formula & space group & functional & remark & formation enthalpy [eV/atom] & measured \\
\hline
rock-salt hafnium mononitride & No. 225 & BLYP & - & -1.65 & formation enthalpy -88.2 kcal/mol (B1, 298 K) \\
ordered Ag2S0.5Te0.5 & No. 166 & LDA+SOC & doubtful: it includes the strain energy of another functional's geometry & 0.09 & - \\
LiSbSe2 & No. 8 & PBE & - & -0.63 & - \\
LaSi2NbO8 & No. 119 & LDA & doubtful: it includes the strain energy of another functional's geometry & -3.10 & - \\
Ca2Zn3Se2Te3 & No. 160 & PET-OMAD-S (machine-learned potential) & - & -0.84 & - \\
HfZrTi2Se8 & Pmm2 & PBE & doubtful: it includes the strain energy of another functional's geometry & -1.03 & - \\
Ta2ZrC3 & P-3m1 & PBE & - & -0.79 & - \\
Fe2Pt3Ni3 & No. 25 & PET-OMat-S (machine-learned potential) & - & -0.17 & - \\